SrSi₂O₅ [Cmce] | r2SCAN | mass per unit volume 4.53 g/cm3 | cohesive energy 6.23 eV/atom
AlHS [Pnnm] | r2SCAN+D4 | ΔHf -0.7 eV/atom
Sr₃MoO₆ [R3̄] | r2SCAN+rVV10 | incompressibility 111 GPa
stibnite-type BiSbSe₃ | HSE06 | calculated band gap Eg 1.3 eV
Mg₁₆Sn₁₆BiAs₁₆P₁₅ [C2] | HSEsol | net spin moment 0.0 μB/atom
Tm₅Te₈ (111̄) [C2/m] | r2SCAN+rVV10 | workfunction 5.5 eV
Ba₇Mg(O₂)₈ [Cm], ISPIN = 1 | PBE0 | volume per atom 17 Å³/atom
La₇Ta₃W₄O₃₀ (112̄0) [R3], against: water | r2SCAN+rVV10 | ionisation potential from a semi-local functional 7.51 eV | electron affinity at the semilocal level 3.68 eV
Fe₁₃Ge₂ (711̄) [C2/m] | r2SCAN | γ_surf 2.2 J m-2
Ti₃VC₄ [R3̄m] | r2SCAN | incompressibility 278 GPa
PbPtTe [P2₁3] | r2SCAN | lowest energy change on exchanging the positions of two dissimilar atoms 0.14 eV
TlNd3Te2 [Pnma] | r2SCAN | ΔHf -1.3 eV/atom